Computed values

Formula	System	Theory	Remark	Result
α-cristobalite SiO2(101) with 4.9 single silanols per nm²	reaction Si-O-H* + HfCl4 → Si-O-HfCl3* + HCl (next cycle's ligand exchange; following O-H* + SiCl4 → O-SiCl3* + HCl and then O-SiCl3* + H2O → O-SiCl2(OH)* + HCl and then O-SiCl2(OH)* + H2O → O-SiCl(OH)2* + HCl and then O-SiCl(OH)2* + H2O → O-Si(OH)3* + HCl; the grafted Si is bonded to one O of the surface), 1.63 nm² cell	ωB97M-V//r²SCAN+rVV10	not checked against measurements	adsorption energy before reaction (negative if bound) -1.60 eV; reaction energy (from the separated reactants to the separated products) -0.67 eV; reaction energy (from the separated reactants to the adsorbed products, before desorption) -0.97 eV; desorption energy of the gaseous product 0.29 eV
silicon (100) surface in the 2×1 reconstruction with one hydrogen atom at each end of every dimer	etch step (*Si)2(*SiH)Si(OCH3) + H2O(g) → (*Si)2Si(OCH3)(OH) + *SiH2 (H2O breaking the Si-Si dimer bond), simulation cell of 1.18 nm²	r²SCAN+rVV10	not checked against measurements	adsorption energy before reaction (negative if bound) -0.36 eV; reaction energy (from the separated reactants to the product) -1.06 eV